DFT results

SmLiS₂ (space group R3̄m), under +3.38% shear between [0001] and [112̄0] by hybrid DFT (HSE06) => net magnetization 1.25 μB/atom